Calculated properties

## transition state of the gas-phase protolysis ScCp2Cl + HCOOH → Sc(HCOO)Cp2 + HCl, on the singlet potential energy surface
ωB97X-D3(BJ) results
length of the forming H–Cl bond: 1.34 Å
MBO(H···Cl) for the bond being formed: 0.81

## reaction CrO$_2$Cl$_2$(g) + SiH$_2$Cl$_2$(g) → CrO$_2$(SiHCl$_2$)Cl(g) + HCl(g)
PBE0-D3(BJ)//ωB97X-D3(BJ) results
remark: not checked against measurements; a species has a lower, rearranged form
enthalpy of reaction at 298 K: 39.3 kJ/mol

## 4H-SiC, pair made of carbon on the silicon site and vanadium on the silicon site, 4H host, defect with charge +1 and Cs point-group symmetry
PBEsol at r2SCAN's lattice results
remark: the defect has a further local mode, which wasn't calculated
interatomic distance d_C–C from the defect C, averaged over 4 adjacent C atoms: 1.649 Å

## SiH$_3$ adsorbed on Mo(321) with an Br precoverage of 7.2 nm⁻², supercell area of 1.11 nm²
r2SCAN+rVV10//rev-vdW-DF2 results
remark: the same calculation in rev-vdW-DF2 missed its lab check on clean surfaces; an adsorbed state may be short-lived
formation energy relative to SiH$_4$(g) and H$_2$(g): -1.68 eV
ΔΔE_ads vs. clean surface (positive = weaker binding): 1.05 eV

## sphalerite (ZnS), silver–sodium defect pair (AgZn–NaZn), most favourable atomic arrangement for each defect charge
HSE06 hybrid DFT results
remark: the pair may not be bound; not checked against measurements
change in defect formation energy at -1.5% volumetric strain under hydrostatic deformation, charge state -2, Fermi level at the VBM: 141 meV
change in defect formation energy at +1.5% volumetric strain under hydrostatic deformation, charge state -2, Fermi level at the VBM: -143 meV
formation energy shift for q = -2 at E$_F$ = E$_V$ under -2% in-plane biaxial strain on (001), energetically preferred orientation: -10 meV
formation energy shift for q = -2 at E$_F$ = E$_V$ under +2% in-plane biaxial strain on (001), energetically preferred orientation: -377 meV
change in defect formation energy at -1% strain under uniaxial stress along [110] for charge state -2, most favorable orientation, Fermi level at the VBM: -64 meV
change in defect formation energy at +1% strain under uniaxial stress along [110] for charge state -2, most favorable orientation, Fermi level at the VBM: -98 meV

## adsorbed atomic Cl on the Al-terminated (001) surface of θ-phase CuAl$_2$ with a preadsorbed Cu coverage of 5.5 nm⁻², supercell area of 1.46 nm²
r2SCAN+rVV10//rev-vdW-DF2 results
remark: the same calculation in rev-vdW-DF2 missed its lab check on clean surfaces; the layer has a lower arrangement that the search missed
chemisorption or physisorption energy (negative if bound): -4.09 eV
ΔΔE_ads vs. clean surface (positive = weaker binding): -0.18 eV

## Ge dangling bond bonded to two Si atoms and one Ge atom near the interface between SiO$_2$ and fully relaxed Si$_{0.5}$Ge$_{0.5}$(001), 0.5 Å into the Si0.5Ge0.5 from interface 2, total charge 0, reaction: Ge-H + NH3 → Ge-NH2 + H2
r2SCAN+rVV10 results
remark: one path at one site in one model; an end point may not be fully relaxed; the path dips below its start; not checked against measurements
barrier for the forward reaction: 1.45 eV
reaction energy: 1.20 eV

## (10$\bar{1}$4)-oriented MnCl$_2$ surface, reaction Mn(dmpe)* + 2 Cl* → Mn vacancy + MnCl2(dmpe)(g) (dmpe = 1,2-bis(dimethylphosphino)ethane) at a top Mn atom (originally bonded to 5 Cl), 1.58 nm² supercell
HSE06-D3(BJ)//r2SCAN+rVV10 results
remark: not checked against measurements
desorption energy of the volatile etch product: 3.29 eV

## Ta(CO)$_3$* decomposition to Ta(CO)$_2$* and CO* over the N-terminated (10$\bar{1}$1) facet of epsilon-TaN
harmonic transition-state theory on r2SCAN+rVV10//rev-vdW-DF2 results
remark: the same calculation in rev-vdW-DF2 missed its lab check on barriers
log10(k$_f$/s⁻¹) at 200 °C: 8.3
log10(k$_f$/s⁻¹) at 300 °C: 9.0
log10(k$_f$/s⁻¹) at 400 °C: 9.5
lg(k$_{rev}$/s⁻¹) at 300 °C, site-normalised, unit coverages: 8.6

## Si-doped AlSb (F-43m, 6.25% of Sb sites substituted, 1.1×10²¹ cm⁻³), periodic impurity array (q = 0), undoped r2SCAN+rVV10 latt. params., w/o SOC
LAK on r2SCAN geometries results
remark: not checked against measurements
E$_V$ − E$_F$: 0.274 eV
ε$_c$ − ε$_F$: 1.879 eV

## IrCl(CO)$_3$ adsorbed on Si-terminated IrSi(011) (axes b < a < c) with 10.2 H per nm² adsorbed beforehand, supercell area of 1.57 nm²
rev-vdW-DF2 results
remark: this method missed its lab check on clean surfaces; the layer rearranges into a higher form than its reference, and a lower one may exist
chemisorption or physisorption energy (negative if bound): -2.14 eV

## amorphous 1:3:2 indium-gallium-zinc oxide, O atom (bonded to 1 In and 2 Ga; 3.02 Å from the defect) at interstitial H (charge -1; as H on metal; nearest metals Ga at 1.6 Å, Zn at 1.8 Å, Ga at 3.1 Å, In at 3.2 Å and Ga at 3.3 Å)
r2SCAN meta-GGA results
remark: such values missed their lab check; a learned potential made the glass; usually not the lowest form at this charge
C_Q(¹⁷O): 4.62 MHz
quadrupolar asymmetry: 0.59